Simulation summary

Crystal	Space group	Method	Result
monoclinic Np2RbSbS8	No. 8	r2SCAN+rVV10	mean energy of the filled antimony 5s states measured from the valence band edge -8.59 eV; Sb 5p orbital occupancy per atom 2.4; S 3p orbital occupancy per atom 4.4; mean energy of the filled sulfur 3p states measured from the valence band edge -3.04 eV
cubic IrTlCs2Cl6	No. 225	r2SCAN+rVV10	mean energy of the filled iridium 5d states measured from the valence band edge -1.97 eV; Cl 3p orbital occupancy per atom 5.5; mean energy of the filled chlorine 3p states measured from the valence band edge -2.92 eV
monoclinic Bi3Ag2LiSe6	No. 12	r2SCAN+rVV10	mean energy of the filled selenium 4p states measured from the valence band edge -2.84 eV
orthorhombic ZrCuTlTe2Se	No. 63	r2SCAN+rVV10	mean energy of the filled zirconium 4d states measured from the valence band edge -3.14 eV; Te 5s orbital occupancy per atom 1.8; mean energy of the filled tellurium 5s states measured from the valence band edge -11.42 eV; Te 5p orbital occupancy per atom 4.5; mean energy of the filled tellurium 5p states measured from the valence band edge -2.84 eV; Se 4p orbital occupancy per atom 4.7
K2NaInBr4	P2/m	r2SCAN+rVV10	mean energy of the filled bromine 4p states measured from the valence band edge -2.34 eV
CsCoScSe3	Cmcm	r2SCAN+rVV10	mean energy of the filled selenium 4p states measured from the valence band edge -2.54 eV
triclinic HfSe2IBr	No. 2	r2SCAN+rVV10	mean energy of the filled bromine 4p states measured from the valence band edge -3.06 eV
monoclinic HfNaKTe3	No. 12	r2SCAN+rVV10	mean energy of the filled tellurium 5p states measured from the valence band edge -1.97 eV
Bi3S4Cl	C2/m	r2SCAN+rVV10	mean energy of the filled chlorine 3p states measured from the valence band edge -2.38 eV
tetragonal UCs2IBr5	No. 107	r2SCAN+U	mean energy of the filled iodine 5p states measured from the valence band edge -1.20 eV; Br 4p orbital occupancy per atom 5.4; mean energy of the filled bromine 4p states measured from the valence band edge -1.98 eV
triclinic Te2S3Cl	No. 2	r2SCAN+rVV10	mean energy of the filled chlorine 3p states measured from the valence band edge -2.62 eV
triclinic VYSeS3	No. 2	r2SCAN+rVV10	mean energy of the filled sulfur 3p states measured from the valence band edge -2.46 eV
tetragonal SnCsIBr2	No. 123	r2SCAN+rVV10	mean energy of the filled iodine 5p states measured from the valence band edge -3.51 eV; Br 4p orbital occupancy per atom 5.5; mean energy of the filled bromine 4p states measured from the valence band edge -3.87 eV
tetragonal NdRbTe4	No. 125	r2SCAN+rVV10	mean energy of the filled tellurium 5p states measured from the valence band edge -2.84 eV
monoclinic Ac2Tl3SbTe6	No. 12	r2SCAN+rVV10	mean energy of the filled tellurium 5p states measured from the valence band edge -1.95 eV
YAgTeS	P21	r2SCAN+rVV10	mean energy of the filled tellurium 5p states measured from the valence band edge -2.63 eV; S 3p orbital occupancy per atom 4.8; mean energy of the filled sulfur 3p states measured from the valence band edge -3.70 eV